Computed values

Calculations on InGaP2 [P3m1] with GGA-PBEsol yield a Hill shear modulus of 39.37 GPa, a Young's modulus E in the Hill approximation of 100.1 GPa, a single-crystal elastic constant C11 of 127.0 GPa, a single-crystal elastic constant C12 of 48.49 GPa and a single-crystal elastic constant C13 of 36.94 GPa. Calculations on Sn<sub>2</sub>Zn<sub>5</sub>S<sub>6</sub>Se [R3m] with GGA-PBE (remark: doubtful: the gap is so narrow that the bands may be inverted) yield a m<sub>e</sub>* of 0.87 mₑ. Calculations on epsilon-TiH<sub>2</sub> (-0.8% biaxial strain in the (001) plane) with LDA yield an electronic DOS in a window of about ±0.2 eV centered on the Fermi energy of 0.463 states/eV per atom and a Fermi-surface average of v<sub>F</sub> of 2.149 10⁵ m/s. With r2SCAN+SOC, we obtain for BaSrHfSnO<sub>6</sub> [Pmmm] (+1.6% uniaxial strain along [010]) a m<sub>e</sub>* of 0.36 mₑ.